Calculated properties

We ran optB88-vdW on 2H-tungsten diselenide in P63/mmc, hexagonal and found that its bulk modulus is 48 GPa. When WSe2 (P63/mmc) is measured, the bulk modulus is 72 GPa.
When Al2Ti in I4/mmm, tetragonal is calculated with PBE, the bulk modulus is 101 GPa.
We ran PET-OMat-S (machine-learned potential) on Cd2Ni3Mn3C2 in P4mm, tetragonal and found that its bulk modulus is 132 GPa.
When MnCo3 in Pm-3m is calculated with SevenNet-0 (machine-learned potential), the bulk modulus is 113 GPa.
When NbTi in Cmmm, orthorhombic is calculated with PET-OMat-S (machine-learned potential), the bulk modulus is 128 GPa.
We ran PBEsol on ordered Ta0.8Nb0.2C in P-6m2, hexagonal and found that its bulk modulus is 305 GPa.
When In3Lu in Pm-3m, cubic is calculated with r²SCAN, the bulk modulus is 62 GPa.
We ran LDA on CSi3 in P3m1 and found that its bulk modulus is 115 GPa.
When Ba3HfZr2O9 in Cmmm is calculated with SevenNet-l3i5 (machine-learned potential), the bulk modulus is 151 GPa.
We ran PET-OMat-S (machine-learned potential) on AlNi2Co in R-3m, rhombohedral and found that its bulk modulus is 168 GPa.
We ran PBE on rhodium metal in Fm-3m, cubic and found that its bulk modulus is 263 GPa. Experimentally, it has a bulk modulus of 266.5 GPa (300 K).
We ran SevenNet-0 (machine-learned potential) on CoPtNi in P3m1 and found that its bulk modulus is 246 GPa.
When HfMn2V in Fm-3m, cubic is calculated with PBEsol, the bulk modulus is 200 GPa.
When Ni3PtGeSi3 in Pm, monoclinic is calculated with MACE-MPA-0 (machine-learned potential), the bulk modulus is 157 GPa.
We ran PET-OMAD-S (machine-learned potential) on Nb2W3 in Fmmm, orthorhombic and found that its bulk modulus is 224 GPa.
When ordered Ta0.5Nb0.5Mo in P2/m, monoclinic is calculated with PBEsol, the bulk modulus is 238 GPa.